{"compound": "gaseous HfBr(NMe2)", "system": "name: bromo(dimethylamido)hafnium", "method": "ωB97X-D3(BJ)", "hafnium–bromine distance [angstrom]": 2.482, "hafnium–nitrogen distance [angstrom]": 1.987, "bond angle ∠(Br–Hf–N) [°]": 136}
{"compound": "gaseous HfBr(NMe2)3", "system": "name: bromotris(dimethylamido)hafnium", "method": "ωB97X-D3(BJ)", "hafnium–bromine distance [angstrom]": 2.554, "r(Hf-N) (center to ligand) [angstrom]": 2.017, "bond angle ∠(Br–Hf–N) [°]": 111, "θ(N–Hf–N) [°]": 108}